DFT results

A dilute Ru solute in V2B3 (Cmcm) was studied in r²SCAN, where its V-site substitutional solution enthalpy of Ru equals -0.06 eV, its solution energy of Ru on the V site at saturation equals 0.26 eV and its volume change per Ru atom substituting for V equals 1.3 Å³.